First-principles data

## PbNi2F6 (space group Fm-3m)
PBE results
maximum local magnetic moment: 1.54 μ_B
μ_0M: 0.00 T
min(E_non-FM) − E_FM: -208 meV per magnetic atom

## monoclinic potassium gold bromide (K2AuBr4) (space group P2/m, #10)
r²SCAN+rVV10 results
enthalpy of formation: -1.18 eV/atom

## orthorhombic vanadium antimonide (VSb) (space group Cmcm, #63)
PBEsol results
average volume per atom: 19.8 Å³ per atom

## cubic silver palladium sulfide (AgPd3S4) (space group Pm-3n, #223)
r2SCAN results
rigidity modulus: 17 GPa
elastic modulus: 50 GPa